Simulation summary

DD-RSH-CAM predicts that a substitutional platinum impurity at the barium site in tetragonal BaTiO3 [P4mm] (remark: the perfect host is probably unstable at 0 K) has a distance between Pt and its nearest neighbor O in the 0 charge state of 2.02 angstrom and an off-centre displacement of the Pt atom at charge 0 of 1.60 angstrom. HSE06 gives a platinum interstitial defect in rhombohedral YOF a distance between Pt and its nearest neighbor O in the +4 charge state of 2.04 angstrom, a distance between Pt and its nearest neighbor O in the +2 charge state of 2.05 angstrom and a distance between Pt and its nearest neighbor O in the 0 charge state of 2.05 angstrom. r²SCAN predicts that a platinum interstitial defect in WO3 [P21/c] has a distance between Pt and its nearest neighbor O in the +6 charge state of 1.95 angstrom, a distance between Pt and its nearest neighbor O in the +5 charge state of 1.97 angstrom, a distance between Pt and its nearest neighbor O in the +4 charge state of 1.99 angstrom and a distance between Pt and its nearest neighbor O in the +2 charge state of 1.98 angstrom. DD-RSH-CAM gives interstitial Pt in MgAl2O4 spinel [Fd-3m] a distance between Pt and its nearest neighbor O in the +5 charge state of 1.95 angstrom, a distance between Pt and its nearest neighbor O in the +2 charge state of 1.88 angstrom, a distance between Pt and its nearest neighbor O in the +1 charge state of 1.87 angstrom, a distance between Pt and its nearest neighbor O in the 0 charge state of 1.88 angstrom and a distance between Pt and its nearest neighbor Al in the -2 charge state of 2.36 angstrom.